DFT results

[HSE06 on r2SCAN geometries] amorphous ternary oxide containing indium and gallium in a mole ratio of 2 to 1, O atom (bonded to 3 In and 1 Ga; to 2 In and 1 Ga without the defect; 3.09 Å from the defect) at an O vacancy holding one H (charge +1; as H on metal; the missing O was bonded to 1 In and 2 Ga; nearest metals In at 1.6 Å, Ga at 1.9 Å, Ga at 3.2 Å, In at 3.2 Å and Ga at 3.3 Å) (remark: such values missed their lab check; a learned potential made the glass; includes a lasting rearrangement of the glass): ¹⁷O C_Q = 2.66 MHz
[DFT (PBEsol)] β-Si3N4(0001) with 6.0 NH2/nm² and 6.0 NH/nm², band of the symmetric N-H stretch of hydrogen-bonded NH2 bonded to Si (one mode per cell) at the reacting site after the step N-H* + Si(nPr)(OMe)3 → N-Si(nPr)(OMe)2* + MeOH, lateral cell size 1.5 nm² (remark: such values missed their lab check in r2SCAN+rVV10; the product may have lower forms): ω_harm = 3357 cm⁻¹
[PBEsol on HSE06 geometries] α-alumina (No. 167), Ge dopant on an Al site complexed with a Si dopant on an Al site (Ge(Al)–Si(Al)), charge state +1, total spin 1/2, approximate point group C1 (remark: this charge is never the stable one): combined contribution of all aluminum atoms to the net spin magnetisation = 0.03 electrons, combined contribution of all germanium atoms to the net spin magnetisation = 0.37 electrons, combined contribution of all oxygen atoms to the net spin magnetisation = 0.60 electrons, combined contribution of all silicon atoms to the net spin magnetisation = 0.00 electrons
[r2SCAN+rVV10] Si0.5Ge0.5(100) with coadsorbed OH (on every dimer Si) and H (on every dimer Ge) in an alternating-side pattern along the row, etch step (*Ge)2(*GeH)Si(OH) + HF(g) + H2O(g) → (*Ge)(*GeH)SiF(OH) + *GeH + H2O(g) (HF breaking the Si-Ge back bond, with H2O as the proton's relay), Si site with initial bond lengths Si-O 1.66 Å and Si-Ge 2.39, 2.39, 2.46 Å, breaking the 2.39 Å bond, 1.22 nm² cell (remark: one random arrangement of the alloy): zero-point vibrational energy (ZPVE) correction to the barrier height from the adsorbed state = -0.14 eV, zero-point energy correction to the TS energy with respect to the isolated reactants = 0.06 eV, zero-point vibrational energy (ZPVE) correction to the coadsorption energy of the two unreacted molecules = 0.20 eV, ΔZPE of reaction (isolated reactants to isolated products) = 0.05 eV